First-principles data

compound  case  theory  remark  result
interstitial O in amorphous In-Zn oxide (In:Zn = 5:1)  at a site where it rests at charge 0 as a peroxide ion, with O bonded to In at 2.12 Å, In at 2.19 Å, and O bonded to In at 2.18 Å, In at 2.42 Å  r²SCAN  a learned potential made the glass; not checked against measurements, and a related check on crystals missed; a single hole may be bound too weakly; one site in one model  (0/-1) charge transition level below the CBM -0.06 eV; (-1/-2) charge transition level below the CBM 0.46 eV; (0/-1) charge transition level above the VBM 1.01 eV; (-1/-2) charge transition level above the VBM 0.50 eV
monoclinic HfO2(-111) hydroxylated to 2.3 bridged and 2.3 terminal OH groups/nm²  surface O atom (bonded to W of the adsorbate; accepting an H bond from O; 1.0 Å above the adsorbate-free surface's top heavy atom) beside the adsorbed product of the step O-H* + WF6 → O-WF5* + HF, coverage 0.76 per nm²  PBEsol ΔSCF on r²SCAN+rVV10 geometries  its lab check passed, but had no case like this; the product may have lower forms  O 1s core ionization energy (relative to the vacuum level of the surface with no adsorbate, calibrated using one experimental peak) 536.39 eV; O 1s core-level shift with respect to the substrate line 1.04 eV
Sb_5 cluster adsorbed on Ta(110)  unreacted with the surface  RPBE  the same calculation in r2SCAN+rVV10 missed its lab check  energy of the heaped or upright form less the flat-lying form 4.53 eV
rocksalt AlN co-doped with 4.17% Ca on the cation sublattice and 4.17% O on the anion sublattice  stress-free, one quasi-random Al46Ca2N46O2 cell  PBEsol  not checked against measurements  lattice constant a 4.083 angstrom
aqueous [Al(SO4)2(H2O)4]⁻  octahedral, singlet, ligand bound by 2 sulfuryl O; ligand, in any protonation state: sulfate  ωB97M-V/SMD//B3LYP-D4 with no outer waters  -  Wiberg bond order from Al to the ligand's sulfuryl O 0.46; Al–O(water) Wiberg bond order 0.36
dimerized Si(100) (2×1) with a monolayer of F, one on each dimer atom  C atom (in C2H4O2; bonded to 3 H and C) of reacted acetic acid (inserted into a surface Si-Si bond), coverage 0.85 per nm²  HSE06 ΔSCF on r²SCAN+rVV10 geometries  other products may be lower  C 1s core ionization energy (relative to the vacuum level of the surface with no adsorbate, calibrated using one experimental peak) 291.06 eV
a-TiO2 (4.1 OH/nm²)  reaction [C6H6N]* + Ti(NMe2)4 → NMe2* + [C6H6N]Ti(NMe2)3 (Ti(NMe2)4 = tetrakis(dimethylamido)titanium) at a full inhibitor layer of aniline (bound by aniline + OH* → C6H6N* + H2O; 2.7 per nm²), less one molecule per cell,, 1.46 nm² cell, gas at 10 Pa  transition-state theory on r²SCAN+rVV10  not checked against measurements; no saddle was found; one patch of a glass that a learned potential made; the products lie above the transition state; with estimated vibrations  log10 of the reactive uptake coefficient at 250 °C -1.0
bare ruthenium(0001)  reaction Hf(OtBu)4 → C16H35HfO4* + H* (by C-H scission; Hf(OtBu)4 = tetrakis(tert-butoxo)hafnium) at a full inhibitor layer of 3-hexyne (bound by hexyne → C6H9* + ½ H2; 3.2 per nm²), 1.57 nm² cell  optB88-vdW//r²SCAN+rVV10  not checked against measurements; an unconfirmed saddle; the inhibitors move aside, over an unknown barrier  saddle-point energy relative to the isolated reactants 1.28 eV; energy barrier with respect to the adsorbed state 2.59 eV; shift of the transition-state energy by the inhibitor, inhibited less uninhibited surface, each at its best site 3.00 eV